According to r²SCAN, GaZnNi20V6 (P21/m, #11) has a heat of formation of -0.21 eV per atom. At the r²SCAN level, Ca8PoS7 (R-3m) shows a heat of formation of -2.33 eV per atom. According to r²SCAN, Tc2Pb5O12 (Cmcm, #63) has a heat of formation of -1.41 eV per atom. According to r²SCAN, In2Tl2Na2RbI7 (I4/mmm, #139) has a heat of formation of -1.01 eV per atom. At the r²SCAN level, Ru7Ti6Mg (R-3, #148) shows a heat of formation of -0.73 eV per atom. According to r2SCAN+rVV10, TcSn7Ag15BSe8S16 (P1, #1) has a heat of formation of -0.25 eV per atom. At the r²SCAN level, WMoO6 (P21/c) shows a heat of formation of -2.19 eV per atom. At the r²SCAN level, GaAuZr3 (Pmc21, #26) shows a heat of formation of -0.50 eV per atom. According to r²SCAN, CdSb2O6 (P321, #150) has a heat of formation of -1.54 eV per atom. At the r²SCAN level, CaSb (P63/mmc, #194) shows a heat of formation of -1.09 eV per atom. According to OFR2, FeTc2 (I4/mmm, #139) has a heat of formation of 0.08 eV per atom. According to r2SCAN+U, V3MgO7 (Pnma, #62) has a heat of formation of -2.57 eV per atom.